According to PBEsol, a (11-20) film of Cu2AgRu (~8 Å thick, outermost Ag replaced by Mg) has an electronic DOS in a window of about ±0.2 eV centered on the Fermi energy of 0.780 states/eV per atom, a spin polarization P close to the Fermi level of 1.93 % and a maximum spin magnetic moment on a single atom of 0.352 Bohr magnetons. According to r2SCAN, the (0001) surface of IrZn2Ge in P63/mmc (4.1 Å film) has an electronic DOS in a window of about ±0.2 eV centered on the Fermi energy of 0.190 states/eV per atom. According to SG4, BiSnIn in F-43m has an electronic DOS in a window of about ±0.2 eV centered on the Fermi energy of 0.355 states/eV per atom and an average Fermi velocity of 6.664 10⁵ m/s. According to PBEsol, the (010) surface of Y2RhSn in P21/m (5.8 Å film) has an electronic DOS in a window of about ±0.2 eV centered on the Fermi energy of 0.665 states/eV per atom.